We ran MS0 on ordered Sc4CNSe1.5S0.5 (C2/m, No. 12) and found that its mean density of states in a window of roughly ±0.4 eV centred on E_F is 0.269 states/eV per atom.
When Co3AsO8 (R-3m) (at 20 GPa) is calculated with GGA-PBEsol, the mean atomic volume is 8.9 Å^3/atom.
When Nb4Ga3 (P6/mmm, No. 191) is calculated with AM05, the mean density of states in a window of roughly ±0.2 eV centred on E_F is 0.851 states/eV per atom.
We ran mBJ on B3 MgSe and found that its theoretical bandgap energy is 4.02 eV. Experiment gives MgSe (F-43m) a band gap of 4.05 eV (zinc blende, 300 K).
We ran SOGGA on Sr2Pd4As3Bi (P-4m2, No. 115) and found that its mean density of states in a window of roughly ±0.2 eV centred on E_F is 0.511 states/eV per atom.
When Fe2Pd (P-3m1) (on the lattice of Fe2Ni) is calculated with HSE12, the theoretical bandgap energy is 0.00 eV.
When Y4Hf3 (I4/mmm, No. 139) (+2% equibiaxial strain in (001)) is calculated with HSE06 (remark: doubtful: the average over energy may be far from the value at the Fermi level itself, and can even change the other way), the mean density of states in a window of roughly ±0.2 eV centred on E_F is 1.132 states/eV per atom.
We ran B1WC on BeHg4Se5 (I-4) (-0.8% biaxial strain in the (100) plane) and found that its theoretical bandgap energy is 0.51 eV.